DFT results

Compound & Space group & System & Theory & Result \\
\hline
Ca1 O6 Sn2 Sr1 & Pmn2$_{1}$, No. 31 & (010) slab, 2 O termination above SrO & r²SCAN & outer atoms move out from slab middle (O) -0.21 Å \\
In1 Pd1 Tb1 & P$\bar{6}$2m, No. 189 & (10$\bar{1}$0) slab, a half layer of In1 Pd1 Tb1 termination above In & r²SCAN & outer atoms move out from slab middle (Pd) -0.28 Å; outer atoms move out from slab middle (Tb) -0.33 Å; outer atoms move out from slab middle (In) 0.12 Å \\